compound  space group  system  functional  remark  VBM depth below vacuum [eV]
ZrS2Br2  P-1  free-standing 2D crystal, 4L  HSE06+D3(BJ)  doubtful: the cell may not be fully relaxed  6.66
double perovskite Sc2MnNiO6(010)  -  slab thickness = 5.3 Å  PBEsol+U  not the ground state  5.83